Calculated properties

In-Ga-Zn oxide (amorphous, 1:3:6 metal atomic ratio), O atom (bonded to 2 Ga and 1 Zn; 3.61 Å from the defect) at interstitial H (charge +1; as a hydroxyl; nearest metals Zn at 2.5 Å, Ga at 2.7 Å, In at 2.8 Å, Zn at 3.0 Å and Zn at 3.1 Å) by r2SCAN (remark: not checked against measurements; a learned potential made the glass; without the cell's charged background, about 0.2 eV higher per unit of positive charge; with the core hole its sign may differ) -> ΔE_B(O 1s, initial state) with respect to the pristine-film O average 0.17 eV, defect-induced initial-state shift in the O 1s binding energy of the same atom -0.07 eV